MACE-MPA-0 (machine-learned potential) run on Sc2TaNbO8 (C222, orthorhombic) (remark: doubtful: the cell and its end members may not have kept one structure) finished: energy of mixing from ScTaO4 and ScNbO4 in the I-4m2 structure = -1.338 meV/atom